Computed values

Formula; Symmetry; Case; Method; Result
monoclinic ordered Sn0.6Si0.3Ge0.1; Cm, no. 8; -; N12; theoretical energy gap 0.0 eV
tetragonal Pb2VO4; I4/mmm, no. 139; -; DFT (PBEsol); average volume per atom 13 Å3/atom
orthorhombic LaInAl; Pnma, no. 62; substitutional thallium on the indium site (Tl_In), doped with 12.5% thallium; HSE06 hybrid DFT; average DOS within approximately ±0.4 eV of the Fermi level 0.553 states/eV per atom
ZrNbSi2Bi2; P4mm; -; DFT-LDA; average DOS within approximately ±0.4 eV of the Fermi level 0.367 states/eV per atom